Calculated properties

Within LDA, Y2Ni3ZnGe4 in P-4m2 (at 8 GPa) is found to have a DOS near E<sub>F</sub> (about ±0.2 eV) of 0.346 states/eV per atom.
Within r2SCAN, PtMoS<sub>4</sub> in C2/m is found to have a DOS near E<sub>F</sub> (about ±0.2 eV) of 0.504 states/eV per atom.
Ru2BiO6 in P-31m (+1% biaxial strain in the (0001) plane) was studied in PBEsol (remark: doubtful: the average over energy may be far from the value at the Fermi level itself, and can even change the other way), where its DOS near E<sub>F</sub> (about ±0.2 eV) equals 0.771 states/eV per atom.
Within r2SCAN+rVV10, cesium tetrafluoroaurate in P4/mmm is found to have a DOS near E<sub>F</sub> (about ±0.2 eV) of 0.154 states/eV per atom.
Co<sub>2</sub>NiCu in P4mm was studied in HSE06, where its DOS near E<sub>F</sub> (about ±0.2 eV) equals 0.327 states/eV per atom, its spin polarisation near the Fermi level equals -40.49 % and its maximum site-projected spin moment equals 2.127 μB.
Within r2SCAN, MgMnAu<sub>4</sub>Zn<sub>2</sub> in P4/mmm is found to have a DOS near E<sub>F</sub> (about ±0.2 eV) of 0.287 states/eV per atom, a spin polarisation near the Fermi level of -9.77 % and a maximum site-projected spin moment of 4.172 μB.
B27-titanium monoboride (+2.4% isotropic strain within the (010) plane) was studied in r2SCAN, where its DOS near E<sub>F</sub> (about ±0.2 eV) equals 0.486 states/eV per atom, its strain-induced change in total energy equals 19.20 meV atom⁻¹ and its mean biaxial stress (tension positive) equals 11.44 GPa.
Na2LaRuO6 in Fm-3m was studied in SCAN, where its DOS near E<sub>F</sub> (about ±0.2 eV) equals 0.409 states/eV per atom.
Within vdW-DF-cx, Cd3SnSe2Te2 in R3m is found to have a DOS near E<sub>F</sub> (about ±0.2 eV) of 0.164 states/eV per atom.
Within BEEF-vdW, V5AgC2 in Immm is found to have a DOS near E<sub>F</sub> (about ±0.2 eV) of 0.693 states/eV per atom.
Fe<sub>2</sub>Au<sub>6</sub>Ag in C2/m was studied in mBEEF, where its DOS near E<sub>F</sub> (about ±0.2 eV) equals 0.517 states/eV per atom, its spin polarisation near the Fermi level equals -51.43 % and its maximum site-projected spin moment equals 3.341 μB.
In<sub>2</sub>AlAs<sub>3</sub> in I4/mmm was studied in r2SCAN-L, where its DOS near E<sub>F</sub> (about ±0.2 eV) equals 0.509 states/eV per atom.
ZrNi<sub>2</sub>Hg<sub>3</sub> in P6/mmm was studied in vdW-DF2, where its DOS near E<sub>F</sub> (about ±0.2 eV) equals 0.869 states/eV per atom.
BaCaTaNbO<sub>6</sub> in F-43m (keeping the BaSrTaNbO<sub>6</sub> lattice) was studied in rSCAN, where its DOS near E<sub>F</sub> (about ±0.2 eV) equals 0.270 states/eV per atom.
Cs<sub>2</sub>RbAuF<sub>6</sub> in Fm-3m was studied in MGGAC (remark: doubtful: a missing or small moment may come from starting with too little spin, or none), where its DOS near E<sub>F</sub> (about ±0.2 eV) equals 1.038 states/eV per atom.
Within HSE06, platinum diselenide in Pnnm is found to have a DOS near E<sub>F</sub> (about ±0.2 eV) of 0.333 states/eV per atom.
vanadium monoselenide in P6<sub>3</sub>/mmc (+2.4% isotropic strain within the (10-10) plane) was studied in v2-sregTM (remark: not the ground state), where its DOS near E<sub>F</sub> (about ±0.2 eV) equals 0.246 states/eV per atom, its Fermi velocity averaged over the Fermi surface equals 2.359 10⁵ m/s, its spin polarisation near the Fermi level equals 22.31 % and its maximum site-projected spin moment equals 2.577 μB.
Within PBEsol, Zr3Ru2Si4 in C2/m is found to have a DOS near E<sub>F</sub> (about ±0.2 eV) of 0.487 states/eV per atom.
TiBi in P2<sub>1</sub>3 (keeping the ZrBi lattice) was studied in vdW-DF-cx, where its DOS near E<sub>F</sub> (about ±0.2 eV) equals 0.764 states/eV per atom.
Within r2SCAN, Fe<sub>3</sub>CoMnNi in P4mm (+1.6% isotropic strain within the (001) plane) is found to have a DOS near E<sub>F</sub> (about ±0.2 eV) of 0.802 states/eV per atom, a spin polarisation near the Fermi level of -42.34 % and a maximum site-projected spin moment of 3.043 μB.
LaCuO3 in R-3c (-1% uniaxial strain along [0001]) was studied in PBEsol+D3(BJ), where its DOS near E<sub>F</sub> (about ±0.2 eV) equals 0.266 states/eV per atom.
Hg2Mn2SeTe3 in P3m1 (on the lattice of Hg2Zn2SeTe3) was studied in r2SCAN, where its DOS near E<sub>F</sub> (about ±0.2 eV) equals 0.037 states/eV per atom, its spin polarisation near the Fermi level equals 54.69 % and its maximum site-projected spin moment equals 4.416 μB.
SrPtGa2Ge in I4mm (at 10 GPa) was studied in PBEsol, where its DOS near E<sub>F</sub> (about ±0.2 eV) equals 0.351 states/eV per atom.
Within r2SCAN+D3(BJ), CuSnSb in I4mm is found to have a DOS near E<sub>F</sub> (about ±0.2 eV) of 0.415 states/eV per atom and a Fermi velocity averaged over the Fermi surface of 8.902 10⁵ m/s.
Within HSE06, Y5ScGa2O2 in Amm2 is found to have a DOS near E<sub>F</sub> (about ±0.2 eV) of 0.542 states/eV per atom.
Within rev-vdW-DF2, Pt<sub>2</sub>Ge<sub>3</sub>Se<sub>5</sub> in R-3m (remark: doubtful) is found to have a DOS near E<sub>F</sub> (about ±0.2 eV) of 0.456 states/eV per atom.
Within r2SCAN, MoAu<sub>5</sub> in P-62m (+1% isotropic strain within the (0001) plane) is found to have a DOS near E<sub>F</sub> (about ±0.2 eV) of 0.458 states/eV per atom, a spin polarisation near the Fermi level of 9.36 %, a maximum site-projected spin moment of 1.196 μB, a strain-induced change in total energy of 3.071 meV atom⁻¹ and a mean biaxial stress (tension positive) of 2.456 GPa.
Within BLYP, Zr<sub>3</sub>Ti<sub>3</sub>GaBi<sub>2</sub> in P-62m (+2.4% (0001) biaxial strain, out-of-plane dimension fixed) is found to have a DOS near E<sub>F</sub> (about ±0.2 eV) of 0.395 states/eV per atom.
Within PBEsol, NpAl<sub>3</sub> in Pm-3m (remark: not the ground state) is found to have a DOS near E<sub>F</sub> (about ±0.2 eV) of 1.884 states/eV per atom, a Fermi velocity averaged over the Fermi surface of 1.254 10⁵ m/s, a spin polarisation near the Fermi level of 72.86 % and a maximum site-projected spin moment of 3.314 μB. Measurements on NpAl3 (Pm-3m) find an ordered moment of 1.2 μB (AuCu3 type, for Np, neutron diffraction or Mössbauer).
Within HSE06, TaRuCoGa in F-43m (+1% isotropic strain within the (111) plane) is found to have a DOS near E<sub>F</sub> (about ±0.2 eV) of 0.243 states/eV per atom, a spin polarisation near the Fermi level of 99.68 % and a maximum site-projected spin moment of 1.508 μB.
Within r2SCAN, CdAg<sub>3</sub> in Pm-3m is found to have a DOS near E<sub>F</sub> (about ±0.2 eV) of 0.261 states/eV per atom, a Fermi velocity averaged over the Fermi surface of 13.36 10⁵ m/s, a Voigt–Reuss–Hill shear modulus of 27.46 GPa, a Young's modulus E in the Hill approximation of 75.20 GPa, a C<sub>11</sub> of 114.5 GPa and a C<sub>12</sub> of 86.75 GPa.
Within rMS-RPBEl, Ir7In in Fm-3m (remark: doubtful) is found to have a DOS near E<sub>F</sub> (about ±0.2 eV) of 0.757 states/eV per atom.